Simulation summary

## ScAlN2 in R3m, S substituting for N (next to 4 Sc), 1 in 16
OFR2 results
calculated largest eigenvalue gap in the neighborhood of the Fermi level: 1.544 eV
calculated gap between the highest occupied and lowest unoccupied levels: 0.573 eV

## triclinic V2CuF12 in #2
rVV10 results
softest optical mode frequency at q = 0 (negative if unstable): 72.88 cm^-1

## Ti2Pt2InBi in Fdd2, Au substituting for Pt, 1 in 8
DFT (PBEsol) results
calculated largest eigenvalue gap in the neighborhood of the Fermi level: 0.691 eV
calculated gap between the highest occupied and lowest unoccupied levels: 0.000 eV

## RaSnF6 in R-3, (11-20) surface, 7.6 Å film
DFT (PBEsol) results
calculated lowest direct bandgap: 5.333 eV

## tetragonal barium metatantalate in #123, neutral oxygen vacancy (6-fold site), 36-site supercell, all Δμ = 0 relative to the elemental phases
MS-PBEl results
remark: doubtful: it includes the strain energy of another functional's geometry
E_f: 5.52 eV

## monoclinic Ru3Sr2O8 (1 1 0) in #12, film thickness 10.8 Å
AM05 results
remark: doubtful: it includes the strain energy of another functional's geometry
surface energy γ: 0.83 J/m²

## orthorhombic Sr2OTe in #63
DFT (LDA) results
remark: doubtful: it includes the strain energy of another functional's geometry
heat of formation: -2.31 eV atom⁻¹

## cubic InPt4Sr in #216, thallium incorporated on the indium sublattice, on 1 of 4 sublattice sites
DFT (r2SCAN) results
ΔE_sub: 0.31 eV

## monoclinic Ir5Co3Ru4 in #5
DFT (PBEsol) results
magnetic moment: 0.06 μB per atom

## cubic Pd2ZrMg (1 1 0) in #225, film thickness 9.2 Å
mBEEF results
remark: doubtful
DOS near E_F (about ±0.2 eV): 0.642 states/eV per atom

## tetragonal CoIr2Ru (1 1 0) in #123, film thickness 3.8 Å
DFT (r2SCAN) results
remark: doubtful
surface energy γ: 2.92 J/m²

## Mg3RhAg2 in P-3m1, (10-10) surface, 11.8 Å film
DFT (r2SCAN) results
surface energy γ: 1.30 J/m²

## tetragonal ordered Ta1.5Nb0.5Mo in #123
DFT (r2SCAN) results
atomic volume: 17.1 Å³/atom

## tetragonal SnTa3 in #123, lead incorporated on the tin sublattice, on 1 of 8 sublattice sites
hybrid DFT (HSE06) results
ΔE_sub: 1.14 eV

## PtCo2RuAl4 in I4/mmm
PBEsol+DMFT results
calculated band-gap energy: 0.00 eV

## monoclinic Pt3TeS5 in #8, atomically thin sheet, 2-layer
HSE06+D3(BJ) results
remark: doubtful
IP: 5.04 eV